Calculated properties

compound; space group; case; theory; remark; result
w-aluminum nitride; -; oxygen interstitial defect, charge -2, no free-carrier scattering, 1e20 defects/cm³, 300 K, relaxation-time approximation; r²SCAN + T-matrix and Boltzmann transport; "this method missed its lab check on dopants that give free carriers; the defect's scattering is probably a little low"; "upper cutoff frequency for 50% of the cumulative phonon thermal conductivity 3.0 THz; phonon mean free path ℓ at which the normalised accumulated κ is 50% 360 nm"
gas-phase dissociative electron attachment e⁻ + MoCp(OH)2 → Mo(OH)2⁻ + Cp; -; -; ωB97M-V//ωB97X-D3(BJ); "not checked against measurements; a ground state's spin is unsure"; 0 K thermochemical limit for the reaction 2.76 eV
hydrogen-terminated (001) surface of InP with 2×2 periodicity; -; reaction GaCl(g) → GaCl* (adsorption of a growth species), one H on each dimer, 1.39 nm² cell; HSE06-D3(BJ)//r²SCAN+rVV10; its k-points omit Γ, so the gap may be too wide; "calculated gap of the thin slab with its surface states (before adsorption) 1.90 eV; highest occupied level of the slab (before adsorption, relative to vacuum) -5.30 eV; lowest unoccupied level of the slab (before adsorption, relative to vacuum) -3.40 eV; calculated gap of the thin slab with its surface states (with the molecule adsorbed) 1.98 eV; highest occupied level of the slab (with the molecule adsorbed, relative to vacuum) -5.34 eV; lowest unoccupied level of the slab (with the molecule adsorbed, relative to vacuum) -3.36 eV"
Σ11 (332)[1-10] symmetric tilt grain boundary in bcc Ta; -; -; LAK + Landauer transport; the same calculation in r2SCAN missed its lab check; "area-specific resistance 0.836 fΩ m²; average reflection probability R 57.7 %; Landauer G/A 0.6908 ×10¹⁵ S/m²"
gas-phase reaction TiCp(NMe2)3 + SiH4 → TiCpH(NMe2)2 + SiH3(NMe2); -; -; ωB97M(2)//PBE0-D3(BJ); not checked against measurements; 298 K reaction enthalpy 37.9 kJ/mol
amorphous Ga-Zn-O with Ga:Zn = 1:2; -; "Ga atom (bonded to 4 O; 3.80 Å from the defect) (the higher in coupling of 2 such) at an O vacancy holding one H (charge -1; as H on metal; the missing O was bonded to 4 Zn; nearest metals Zn at 1.6 Å, Zn at 1.8 Å, Zn at 1.9 Å, Zn at 2.1 Å and Zn at 2.9 Å)"; LAK on r²SCAN geometries; "such values missed their lab check; a learned potential made the glass; it may ionize in a larger cell; metals trap two of the electrons, and in HSE06 such forms are almost never as stable as charge +1"; nuclear quadrupole coupling constant C_Q of ⁷¹Ga 13.6 MHz
MoO(CH3)Cl3(a) → MoOCl3(a) + CH3(a) on the molybdenum (321) surface; -; -; RPBE//rev-vdW-DF2; this method puts whole depositions too far uphill; ΔEr (each adsorbed species calculated separately) -1.14 eV
H segregant at the coincidence interface between Ir(111) and β-Si3N4(0001); -; most stable site, one solute atom per 1.60 nm², matched at 25:3 surface cells, rotated by 30°, Si3N4 strained by 3.2% and 3.2%; r2SCAN; an idealized interface, with no sites tried inside the Si3N4; "nearest N neighbour distance from the H solute 1.04 Å; Bader charge of the H solute 0.38 e; site volume of the H solute from Voronoi tessellation 9.3 Å^3"
diamond cubic Si; Fd-3m; N on Si's site next to interstitial O, in its lowest form at each charge; HSE06; -; "change in defect formation energy at -1.5% volumetric strain under hydrostatic deformation, charge state 0 -69 meV; change in defect formation energy at +1.5% volumetric strain under hydrostatic deformation, charge state 0 61 meV; change in defect formation energy at -2% biaxial strain in the (001) plane, most favorable orientation, charge state 0 -172 meV; change in defect formation energy at +2% biaxial strain in the (001) plane, most favorable orientation, charge state 0 62 meV; formation energy at -1% strain under [110] uniaxial stress relative to the unstrained crystal, charge state 0, energetically most favourable orientation -139 meV; formation energy at +1% strain under [110] uniaxial stress relative to the unstrained crystal, charge state 0, energetically most favourable orientation -98 meV"
polar orthorhombic hafnium oxide; Pca2_1; titanium-on-hafnium substitution, net spin 2 μB at charge +2 and 1 μB at charge +1; HISS; the same atoms are lower as another defect; "mass-weighted displacement ΔQ between charge states +2 and +1 3.63 amu^½ Å; largest atomic displacement between the +2 and +1 charge states 0.21 Å"
rock salt AlN with Mg on 2.08% of the cation sites and O on 2.08% of the anion sites; -; stress-free, one quasi-random Al47MgN47O cell; PBEsol; the same calculation in r2SCAN+rVV10 missed its lab check; energy relative to the wurtzite phase 199.3 meV per formula unit
Al3Nb (niobium trialuminide); I4/mmm; silicon-on-aluminum substitution, the 2b Al site, D022 structure; PBEsol; not checked against measurements; "E_f − E_f,min for Si sites, Al-rich limit bounded by zero native defect formation energy 0.04 eV; E_f − E_f,min for Si sites, Nb-rich limit bounded by zero native defect formation energy 0.04 eV; defect formation energy relative to the lowest-energy Si site, with chemical potentials halfway between their extremes 0.04 eV"
electron-induced heterolytic cleavage NH2I → NH2⁺ + I⁻ in the gas phase; -; -; r²SCAN-D4//ωB97X-D3(BJ); not checked against measurements; 0 K thermochemical limit for the reaction 9.78 eV
aqueous hydrolysis of the germanium model compound GeH(GeH3)(OH)-GeH3 at the Ge-Ge bond; -; 3 further explicit waters, in pure water, direct path with no adduct; ωB97M-V/SMD//B3LYP-D4; "this method missed its lab check; the change with temperature is unreliable; ωB97M-V's barriers for Ge and SiGe are far above those from measured etch rates"; "Gibbs free energy of activation ΔG‡ at 80 °C for the greatest climb from the reactants or any previously reached minimum 150.1 kJ/mol; common logarithm of the transition-state theory (TST) rate per bond per second in pure water at 80 °C -9.3; Gibbs free energy of activation ΔG‡ at 160 °C for the greatest climb from the reactants or any previously reached minimum 162.6 kJ/mol; common logarithm of the transition-state theory (TST) rate per bond per second in pure water at 160 °C -6.6"
adsorbed Co(CO)2(NO) on Co/Si-terminated CoSi2(110); -; -; rev-vdW-DF2; -; d_N–O of the adsorbed species 1.16 Å
gas-phase dissociation Cu(OMe)2⁺ → Cu(OMe) + OCH3⁺ (rearranged); -; -; ωB97M-V//ωB97X-D3(BJ); "not checked against measurements; the double hybrid and the other functionals disagree; a ground state's spin is unsure"; energy change on dissociation at 0 K 0.94 eV
vacancy-compensated Ca-doped Pca2₁ Hf0.5Zr0.5O2, Ca on 3.12% of cation sites and vacancies on 1.56% of O sites; -; (001) film at 0% biaxial strain, one quasi-random Zr16Hf15CaO63 cell, uniform polarization reversal with oxygen crossing the cation planes, through Pbcm; LDA; "the same calculation in r2SCAN+rVV10 missed its lab check; real films switch at far lower fields"; "homogeneous-switching coercive field from the path's steepest slope, forward 17.7 MV/cm; intrinsic coercive field from the maximum slope of the switching path, backward 17.9 MV/cm"
Al3Sc (scandium trialuminide); Pm-3m; unsupported 0.72-nm-thick nanosheet with (110) faces, made, 5 atomic layers, both faces Al-terminated, with 4.2 N atoms/nm² adsorbed in an ordered layer on the top face, 300 K, current along [1-10]; RPBE on rescaled r²SCAN geometries; not checked against measurements; "G_ball/W 3.89 G₀/nm; ballistic conductance per unit cross-sectional area 0.412 ×10¹⁵ S/m²; specific ballistic conductance (G/A) divided by its bulk value 0.733; relative conductivity σ/σ_bulk (constant-τ approximation, same τ for both) 0.350; fraction of the adsorbate-free film's ballistic conductance along the same lattice direction 0.627"
amorphous multicomponent oxide with In, Ga and Zn cations in a mole ratio of 1:4:1; -; "Ga atom (neighbours O at 1.81, 1.83, 1.83 and 1.86 Å; nearest metal Zn at 3.07 Å; 4.37 Å from the defect) at an O vacancy (charge +1; the missing O was bonded to 2 Ga and 1 Zn; nearest metals Zn at 1.8 Å, Ga at 1.8 Å, Ga at 2.3 Å, Zn at 3.5 Å and In at 3.6 Å)"; HSE06 on r²SCAN geometries; "a learned potential made the glass; this form is never the stable one in HSE06"; "s-projected atomic spin population (PAW sphere) 0.003 electrons; atomic p spin population (PAW sphere) 0.003 electrons; d contribution to the atomic spin moment inside the PAW sphere 0.001 electrons"
the gas-phase dissociation RuCl2(CO)4 → RuCl(CO)4 + Cl; -; -; PBE0-D3(BJ)//ωB97X-D3(BJ); not checked against measurements; 0 K bond dissociation energy 3.04 eV
I-loss channel forming GeI⁻ in DEA to gaseous GeI2; -; -; PBE0-D3(BJ)//ωB97X-D3(BJ); not checked against measurements; 0 K thermochemical limit for the reaction 1.22 eV
the aqueous equilibrium [In(C2HO4)(H2O)6]²⁺ ⇌ [In(C2O4)(H2O)4]⁺ + 2 H2O + H⁺; -; ligand, in any protonation state: oxalate; ωB97M-V/SMD//B3LYP-D4 with 12 explicit outer waters plus a DLPNO-CCSD(T) correction found without them; "the same calculation in ωB97M-V/SMD missed its lab check; the method's mean absolute error on like measurements is 1.9 log units"; pKa (25 °C) -7.3
the reaction Ti(N(CH3)2)3(Cp)* → Ti(cyclo[CCHCHCHCH])(N(CH3)2)3* + H* on Al-terminated γ-TiAl(110); -; -; optB88-vdW//rev-vdW-DF2; the same calculation in rev-vdW-DF2 missed its lab check; "activation energy from the adsorbed reactant 1.20 eV; apparent activation barrier, referenced to the gas-phase reactant 0.01 eV"
sigma-5 (210)[001] symmetric tilt grain boundary in fcc Rh with B impurity; -; one solute atom per 0.81 nm²; PBEsol; only its sign in r2SCAN was checked against measurements; Rice-Wang change in work of separation per solute atom, solute at its most stable site on either fracture surface (negative if embrittling) 0.25 eV